DFT results

Ag [I4/mmm, #139] | PBEsol (remark: doubtful) | energy relative to fcc: 35.38 meV atom⁻¹